First-principles data

β-Ga$_2$O$_3$, (100) slab, t$_{film}$ = 12.1 Å by PW91 (remark: doubtful: it includes the strain energy of another functional's geometry) → surface energy per unit area 0.55 J/m^2
Fe (Fd-3m), (001) surface, 7.7 Å film by GGA-PBE → work function Φ 4.06 eV; vs experiment: Fe (bcc, Im-3m): work function = 4.68 eV (single crystal, (001) face)
ordered In$_{0.5}$Ga$_{0.5}$Sb$_{0.5}$As$_{0.5}$ (R3m), lead incorporated on the indium sublattice, sublattice concentration 1/7 by GGA-PBEsol (remark: doubtful) → electronic DOS in a window of about ±0.4 eV centered on the Fermi energy 0.201 states/eV per atom
NbP (I41md), neutral Nb interstitial, 36-atom cell by GGA-PBEsol → largest host-atom relaxation distance 1.622 Å
BiGaO$_3$ (R32) by HSE06@PBE → calculated VBM–CBM gap 2.55 eV
Ti$_3$MoN$_2$ (Imm2) by PET-OMat-S (machine-learned potential) → mean atomic volume 12.5 Å^3/atom
LaPt$_2$Si (R$\bar{3}$m), neutral silicon vacancy, simulation box of 32 atoms by GGA-PBEsol → average outward displacement of the defect's nearest neighbors 0.003 Å, largest host-atom relaxation distance 0.119 Å
ordered InAs$_{0.5}$P$_{0.5}$ (Cm) by optB86b-vdW (remark: doubtful: it includes the strain energy of another functional's geometry) → formation energy referenced to the P63mc phases of InP and InAs 6.359 meV per atom
ZrHfO4 (I-4m2) by vdW-DF-cx → calculated largest E$_g$ near the Fermi energy 3.929 eV, calculated energy of the lowest unoccupied state relative to the highest occupied state 3.929 eV
ordered W$_{0.5}$Mo$_{0.5}$HfS$_{2.5}$Se$_{1.5}$ (Pm) by PBE+D3(BJ) → electronic DOS in a window of about ±0.4 eV centered on the Fermi energy 0.539 states/eV per atom, formation energy referenced to the Pm phases of WMo$_3$S$_5$Se$_3$ and WHf$_3$S$_5$Se$_3$ 65.56 meV per atom
GaAs (P3m1), neutral Cu interstitial, 36-atom cell, Ga-rich by RPBE (remark: doubtful: it includes the strain energy of another functional's geometry) → formation energy E$_f$ 1.72 eV
Zr$_5$SiSb$_3$ (P6$_3$/mcm) by GGA-PBE → electronic DOS in a window of about ±0.4 eV centered on the Fermi energy 0.447 states/eV per atom
L12 LaPb3 (Pm-3m) by PBE+D3(BJ) → Poisson's ratio (Voigt–Reuss–Hill average) 0.295, longitudinal wave velocity of the polycrystalline aggregate 2.855 km/s, shear sound speed (polycrystalline) 1.540 km/s, Debye temperature from elastic constants 166.0 K
ordered AlP$_{0.5}$Sb$_{0.5}$ (Cm), (010) slab, t$_{film}$ = 8.3 Å by HSE06@PBE → calculated VBM–CBM gap 1.64 eV
AlCu, (10$\bar{1}$0) thin film, thickness ≈ 7 Å, indexed as {211} in the underlying cubic cell, Ag substituted for the outermost Cu by GGA-PBEsol → electronic DOS in a window of about ±0.2 eV centered on the Fermi energy 0.302 states/eV per atom
VGeSn (Fdd2), (010) slab, t$_{film}$ = 4.5 Å by GGA-PBE → work function Φ 4.32 eV
Sn$_3$PtTe$_8$ (P$\bar{3}$m1), (10$\bar{1}$0) slab, t$_{film}$ = 3.7 Å by r²SCAN (remark: doubtful: it includes the strain energy of another functional's geometry) → surface energy per unit area 0.26 J/m^2
CoAuSi$_2$ (Pmn2$_1$), (010) slab, t$_{film}$ = 5.5 Å by GGA-PBEsol (remark: doubtful: it includes the strain energy of another functional's geometry) → surface energy per unit area 1.58 J/m^2
TaNbWP$_3$ (P3m1) by LAK → electronic DOS in a window of about ±0.4 eV centered on the Fermi energy 0.323 states/eV per atom
GeSi$_5$ (Imm2), (100) slab, 7.8 Å thick hydrogen-passivated film by SCAN → calculated minimum vertical band gap 1.445 eV
Ni, (111) slab, t$_{film}$ = 10.2 Å by GGA-PBE → electronic DOS in a window of about ±0.2 eV centered on the Fermi energy 1.790 states/eV per atom, spin polarization ratio near the Fermi energy -80.83 %, largest atomic spin magnetic moment 0.673 μB
Ti2GaAl (Pmmm), (110) surface, 4.6 Å film by GGA-PBE → work function Φ 4.07 eV
ordered ZnS$_{0.5}$Se$_{0.5}$ (P3m1), antimony incorporated on the selenium sublattice (site 2 of 4), 8.33% Sb-doped by r²SCAN → lattice constant a 3.907 Å, length of lattice vector c 25.80 Å, average distance from the dopant site to its 4 nearest neighbors 2.551 Å, per-atom volume change ΔV/V$_0$ 0.939 %
theta-Al$_2$O$_3$ (C2/m) by HSE06 → calculated VBM–CBM gap 6.17 eV; vs experiment: band gap = 7.4 eV (θ)